{"compound": "bare beta-Ga2O3(010)", "system": "ligand transfer O* + SOCl2 → O-SOCl* + Cl*, which hands Cl to a top Ga atom (originally bonded to 3 O), 1.37 nm^2 surface supercell", "method": "r2SCAN+rVV10", "remark": "the surface is metastable, as it has a lower form", "Bader charge of the reacting Ga atom at the transition state [e]": 1.85, "Bader charge of the reacting O atom at the transition state [e]": -1.15, "Bader charge of the reacting S atom at the transition state [e]": 1.79, "Bader charge of the reacting Cl atom at the transition state [e]": -0.39}
{"compound": "clean (10-10) face of GaN in which one scandium atom occupies the nearest like surface site sharing no bond with the reaction site", "system": "reaction NH3(g) → NH2* + H* (dissociative adsorption; NH2 goes to the Ga atom and H to the N atom) at two bonded surface atoms (bare Ga and bare N), periodic surface cell, 1.32 nm²", "method": "r2SCAN+rVV10", "Bader charge of the reacting Ga atom at the transition state [e]": 1.66, "Bader charge of the reacting H atom at the transition state [e]": 0.50}
{"compound": "TiN (100), bare", "system": "reaction GaMe3 → GaMe2* + Me* (GaMe3 = trimethylgallium), simulation cell cross-section 1.16 nm²", "method": "r2SCAN+rVV10", "remark": "the saddle may be that of another motion", "Bader charge of the reacting Ga atom at the transition state [e]": 1.23, "Bader charge of the reacting C atom at the transition state [e]": -0.40}
{"compound": "hydrogen-terminated GaN(0001) surface", "system": "reaction Al(CH3)3(g) + H* → Al(CH3)2* + CH4(g) (exchange with a surface group; the molecule's C atom bonds to the surface group's H atom, and the rest of the molecule stays on the surface) at a surface Ga atom, 0.75 ML H coverage, 1.05 nm² surface cell", "method": "r2SCAN+rVV10", "remark": "other bonds change too", "Bader charge of the reacting Ga atom at the transition state [e]": 1.07, "Bader charge of the reacting H atom at the transition state [e]": -0.28, "Bader charge of the reacting Al atom at the transition state [e]": 2.33, "Bader charge of the reacting C atom at the transition state [e]": -0.51}
{"compound": "clean (110) surface of GaAs", "system": "reaction AsH3(g) → AsH2* + H* (dissociative adsorption; AsH2 goes to the Ga atom and H to the As atom) at two top atoms that surface each other across a trough (bare Ga and bare As), periodic surface cell, 1.35 nm²", "method": "r2SCAN+rVV10", "Bader charge of the reacting Ga atom at the transition state [e]": 0.72, "Bader charge of the reacting H atom at the transition state [e]": 0.03}
{"compound": "otherwise H-passivated GaN(0001) slab in which one Mg replaces the nearest like top-layer atom not bonded to the reactive site", "system": "reaction NH3(g) + CH3* → NH2* + CH4(g) (exchange with a surface group; the molecule's H atom bonds to the surface group's C atom, and the rest of the molecule stays on the surface) at a surface Ga atom, θ(H) = 3/4, H adsorbed on a neighbouring Ga atom, in-plane cell area 1.05 nm²", "method": "r2SCAN+rVV10", "remark": "other bonds change too; the surface rearranged as it relaxed", "Bader charge of the reacting Ga atom at the transition state [e]": 1.64, "Bader charge of the reacting C atom at the transition state [e]": -0.44, "Bader charge of the reacting N atom at the transition state [e]": -1.26, "Bader charge of the reacting H atom at the transition state [e]": 0.35}
{"compound": "clean GaN(10-10)", "system": "reaction In (adatom) + Ga (top layer) → In (top layer) + Ga (adatom) (an adatom's exchange into the top layer), 1.32 nm² cell", "method": "r2SCAN+rVV10", "Bader charge of the reacting Ga atom at the transition state [e]": 0.80, "Bader charge of the reacting In atom at the transition state [e]": 0.84}